First-principles data

HSE06 gives InGaAlAs₃ in No. 156 a calculated band gap of 1.01 eV.
PBEsol gives HfRhGe in P-62m (-3% biaxial strain in the (0001) plane) a calculated band gap of 0.00 eV.
revTPSS predicts that GaAlNAs in No. 25 has a calculated band gap of 0.00 eV.
HSE06@PBE predicts that rock-salt AgCl ([001], [110] shear strain component = +4.5%) has a calculated band gap of 2.29 eV. Experimentally, unstrained AgCl (rock-salt, Fm-3m) has a band gap of 3.2 eV (300 K, indirect).